Calculated properties

Compound  System  Theory  Mean Bader charge of Sn [e]  Mean Bader charge of Hf [e]  Mean Bader charge of O [e]
m-phase HfO₂ (P21/c) with a tin content of 6.25% of all cations  on a (001) polar-phase template at 0% epitaxial strain, in its own energetically favored orientation, one Hf₃₀Sn₂O₆₄ quasirandom configuration  r2SCAN+rVV10  2.61  2.72  -1.36